Crystal  Symmetry  System  Theory  Remark  Result
rock salt AgCl  -  (001) in-plane biaxial strain of +1%, no out-of-plane cell relaxation  LDA  -  average distance from each atom to its closest neighbor 2.677 Å; minimum first-shell coordination distance d_min of Cl 2.677 Å; maximum first-shell Cl–neighbour separation r_max 2.704 Å
hexagonal-diamond Ge  P6₃/mmc, hexagonal  uniaxial ε_[112̄0] = +2.4%, ε⊥ = 0  GGA-PBEsol  -  average distance from each atom to its closest neighbor 2.471 Å; minimum first-shell coordination distance d_min of Ge 2.471 Å; maximum first-shell Ge–neighbour separation r_max 2.485 Å
ordered In₀.₅Al₀.₅N  P3m1, trigonal  (0001) in-plane biaxial strain of -3%, no out-of-plane cell relaxation  GGA-PBE  -  average distance from each atom to its closest neighbor 1.963 Å; minimum first-shell coordination distance d_min of Al 1.855 Å; maximum first-shell Al–neighbour separation r_max 1.957 Å
Bi₂Sb₄Se₂Te₇  Cm, monoclinic  (100) in-plane biaxial strain of +3%, no out-of-plane cell relaxation  PBE+D3(BJ)  -  average distance from each atom to its closest neighbor 2.984 Å; minimum first-shell coordination distance d_min of Sb 2.790 Å; maximum first-shell Sb–neighbour separation r_max 3.227 Å
Pd₃Ag₃Sn₂ intermetallic  Pmm2, orthorhombic  (001) in-plane biaxial strain of +3%, no out-of-plane cell relaxation  GGA-PBE  -  average distance from each atom to its closest neighbor 2.875 Å; minimum first-shell coordination distance d_min of Sn 2.861 Å; maximum first-shell Sn–neighbour separation r_max 3.083 Å
AlBNSb  Pmm2, orthorhombic  at the lattice parameters of AlBNAs  GGA-PBEsol  -  average distance from each atom to its closest neighbor 1.811 Å; average distance from the Sb site to its 2 nearest neighbors 2.275 Å
Ba₂ZrTiO₆ (barium zirconium titanium oxide)  P4/mmm, tetragonal  uniaxial ε_[001] = -1.5%, ε⊥ = 0  GGA-PBEsol  -  average distance from each atom to its closest neighbor 2.157 Å; minimum first-shell coordination distance d_min of O 1.907 Å; maximum first-shell O–neighbour separation r_max 2.092 Å
RuIr intermetallic  R3̄m, rhombohedral  shear strain of +2.4% between the [0001] and [11̄00] directions  r²SCAN  -  average distance from each atom to its closest neighbor 2.686 Å; minimum first-shell coordination distance d_min of Ir 2.686 Å; maximum first-shell Ir–neighbour separation r_max 2.732 Å
FeB-type MnB  Pnma, orthorhombic  uniaxial ε_[100] = +2%, ε⊥ = 0  GGA-PBE  -  average distance from each atom to its closest neighbor 1.990 Å; minimum first-shell coordination distance d_min of Mn 2.177 Å; maximum first-shell Mn–neighbour separation r_max 2.231 Å
Ruddlesden–Popper Li₂SrNb₂O₇  I4/mmm, tetragonal  (001) in-plane biaxial strain of +2%, no out-of-plane cell relaxation  GGA-PBE  -  average distance from each atom to its closest neighbor 2.066 Å; minimum first-shell coordination distance d_min of Nb 1.880 Å; maximum first-shell Nb–neighbour separation r_max 2.092 Å
La3AgGeS7  P63  +2% biaxial strain in the (0001) plane, other dimensions held  r²SCAN  -  average distance from each atom to its closest neighbor 2.488 Å; minimum first-shell coordination distance d_min of Ag 2.465 Å; maximum first-shell Ag–neighbour separation r_max 2.465 Å
HfZrO4  Pmmn  +1.6% uniaxial strain along [100], other dimensions held  GGA-PBEsol  -  average distance from each atom to its closest neighbor 2.071 Å; minimum first-shell coordination distance d_min of Zr 2.071 Å; maximum first-shell Zr–neighbour separation r_max 2.087 Å
NiAs-type TiSb  -  uniaxial ε_[0001] = +3%, ε⊥ = 0  GGA-PBEsol  -  average distance from each atom to its closest neighbor 2.800 Å; minimum first-shell coordination distance d_min of Sb 2.800 Å; maximum first-shell Sb–neighbour separation r_max 2.800 Å
ZnSiO3  C2/m  -2.25% uniaxial strain along [010], other dimensions held  GGA-PBEsol  -  average distance from each atom to its closest neighbor 1.761 Å; minimum first-shell coordination distance d_min of Zn 1.889 Å; maximum first-shell Zn–neighbour separation r_max 1.990 Å
Zn  I4̄3d, cubic  -  r²SCAN  -  average distance from each atom to its closest neighbor 2.657 Å; cell parameter a 5.681 Å; average distance from the Zn site to its 8 nearest neighbors 2.657 Å
CoNiGeSi  P2₁, monoclinic  (001) in-plane biaxial strain of +1.6%, no out-of-plane cell relaxation  GGA-PBE  -  average distance from each atom to its closest neighbor 2.382 Å; minimum first-shell coordination distance d_min of Ni 2.368 Å; maximum first-shell Ni–neighbour separation r_max 2.904 Å
ordered GaTe₀.₅Se₀.₅  -  two-dimensional structure, -0.5% equibiaxial in-plane strain  GGA-PBE  -  average distance from each atom to its closest neighbor 2.537 Å; distance between the outermost atomic planes 4.940 Å; minimum first-shell coordination distance d_min of Ga 2.474 Å; maximum first-shell Ga–neighbour separation r_max 2.655 Å
MoS2  -  sheet, +2.4% biaxial strain in its plane  GGA-PBEsol  -  average distance from each atom to its closest neighbor 2.408 Å; distance between the outermost atomic planes 3.067 Å; minimum first-shell coordination distance d_min of S 2.408 Å; maximum first-shell S–neighbour separation r_max 2.408 Å
ordered Sn₀.₅Ge₀.₅S₂  -  two-dimensional structure  GGA-PBE  -  average distance from each atom to its closest neighbor 2.474 Å; distance between the outermost atomic planes 2.910 Å; cell parameter a 3.569 Å; length of lattice vector b 6.198 Å; average distance from the S site to its 3 nearest neighbors 2.516 Å
LiGaO₂ (lithium gallium oxide)  P4₁2₁2, tetragonal  at the lattice parameters of LiInO₂  GGA-PBEsol  -  average distance from each atom to its closest neighbor 1.953 Å; average distance from the Ga site to its 4 nearest neighbors 1.900 Å
ordered MoSe₀.₅Te₁.₅  P3m1, trigonal  (0001) in-plane biaxial strain of +2.4%, no out-of-plane cell relaxation  rev-vdW-DF2  -  average distance from each atom to its closest neighbor 2.690 Å; minimum first-shell coordination distance d_min of Te 2.736 Å; maximum first-shell Te–neighbour separation r_max 2.747 Å
Na₂AgSn intermetallic  P6₃/mmc, hexagonal  uniaxial ε_[0001] = +2.25%, ε⊥ = 0  GGA-PBE  -  average distance from each atom to its closest neighbor 3.056 Å; minimum first-shell coordination distance d_min of Sn 2.807 Å; maximum first-shell Sn–neighbour separation r_max 2.807 Å
HfZrTe₂Se₂  -  two-dimensional structure  GGA-PBE  -  average distance from each atom to its closest neighbor 2.753 Å; distance between the outermost atomic planes 3.366 Å; cell parameter a 3.872 Å; length of lattice vector b 6.702 Å; average distance from the Zr site to its 6 nearest neighbors 2.809 Å
AgNi₂Al intermetallic  P3m1, trigonal  (101̄0) in-plane biaxial strain of -3.6%, no out-of-plane cell relaxation  GGA-PBE  -  average distance from each atom to its closest neighbor 2.460 Å; minimum first-shell coordination distance d_min of Al 2.385 Å; maximum first-shell Al–neighbour separation r_max 2.730 Å
MnZnAl₄Te₈ (manganese zinc aluminum telluride)  C2, monoclinic  (001) in-plane biaxial strain of +1%, no out-of-plane cell relaxation  GGA-PBEsol  -  average distance from each atom to its closest neighbor 2.650 Å; minimum first-shell coordination distance d_min of Mn 2.683 Å; maximum first-shell Mn–neighbour separation r_max 2.685 Å
NaAuB₂Te₄  I422, tetragonal  at the lattice parameters of NaAgB₂Te₄  GGA-PBEsol  -  average distance from each atom to its closest neighbor 2.461 Å; average distance from the Au site to its 10 nearest neighbors 3.218 Å
W2Mo2Se5Te3  P3m1  -3% uniaxial strain along [11-20], other dimensions held  rev-vdW-DF2  -  average distance from each atom to its closest neighbor 2.580 Å; minimum first-shell coordination distance d_min of Te 2.704 Å; maximum first-shell Te–neighbour separation r_max 2.725 Å
Sr3Zr2TiO9  Cmmm  +1.5% shear strain between [010] and [100]  GGA-PBEsol  -  average distance from each atom to its closest neighbor 2.119 Å; minimum first-shell coordination distance d_min of Ti 1.920 Å; maximum first-shell Ti–neighbour separation r_max 2.023 Å
W₃Hf₅Si₆Ge₂  Pmm2, orthorhombic  at the lattice parameters of W₃Ti₅Si₆Ge₂  GGA-PBEsol  -  average distance from each atom to its closest neighbor 2.574 Å; average distance from the Hf site to its 12 nearest neighbors 2.789 Å
CuTlO2  R-3m  -  GGA-PBE  doubtful  average distance from each atom to its closest neighbor 2.292 Å; unit cell dimension c 15.90 Å; average distance from the Cu site to its 6 nearest neighbors 2.242 Å
ordered Ta₀.₂₅Nb₀.₇₅Co₂  R3m, rhombohedral  uniaxial ε_[0001] = +1.6%, ε⊥ = 0  GGA-PBE  -  average distance from each atom to its closest neighbor 2.508 Å; minimum first-shell coordination distance d_min of Co 2.364 Å; maximum first-shell Co–neighbour separation r_max 2.407 Å
fluorite-type SnO2  Fm-3m  -  GGA-PBE  -  average distance from each atom to its closest neighbor 2.221 Å; cell parameter a 5.129 Å; average distance from the Sn site to its 8 nearest neighbors 2.221 Å